{"compound": "WRu2Al", "space_group": "#225", "method": "DFT-PBEsol", "DOS within ~0.2 eV of E_F [states/eV per atom]": 1.144, "avg. Fermi velocity v_F [10⁵ m/s]": 2.426, "G_VRH [GPa]": 57.70, "E_Hill [GPa]": 162.0, "second-order elastic constant C11 [GPa]": 300.3, "second-order elastic constant C12 [GPa]": 269.4}
{"compound": "PtCu3", "space_group": "#221", "system": "ε_biax = +1.5% in the (111) plane", "method": "MEAM (force field)", "mean atomic volume [Å^3/atom]": 12.9}